LAK on r²SCAN geometries run on In-Ga-Zn oxide (amorphous, 3:2:1 metal atomic ratio), Ga atom (with a share of the trapped electrons; neighbours O at 1.88, 1.92 and 1.94 Å; nearest metal In at 2.62 Å; 2.08 Å from the defect) at an O vacancy holding one H (charge -1; as H on metal; the missing O was bonded to 2 In, 1 Ga and 1 Zn; nearest metals Ga at 2.1 Å, In at 2.1 Å, Zn at 2.4 Å, In at 2.5 Å and In at 3.6 Å) (remark: such values missed their lab check; a learned potential made the glass; metals trap two of the electrons, and in HSE06 such forms are almost never as stable as charge +1; includes a lasting rearrangement of the glass) finished: quadrupole coupling C_Q of ⁷¹Ga = 46.6 MHz, field-gradient asymmetry η = 0.33
LAK on r²SCAN geometries run on amorphous-phase InGaZnO4, Ga atom (bonded to 5 O; 3.97 Å from the defect) at an O vacancy (charge +2; the missing O was bonded to 2 In and 1 Ga; nearest metals Ga at 2.4 Å, In at 2.5 Å, In at 2.5 Å, Ga at 3.0 Å and Zn at 3.1 Å) (remark: such values missed their lab check; a learned potential made the glass) finished: quadrupole coupling C_Q of ⁷¹Ga = -11.5 MHz